Computed values

When Na7(CO3)2F3 in P-6 is calculated with r2SCAN meta-GGA, the magnetic moment is 0.0 μB per atom.
When KMn3O4 in I-4 (transition: Curie) is calculated with r2SCAN+U fit to orders, mean field, the mean-field TC from exchange constants fitted to the energies of magnetic configurations is 271 K.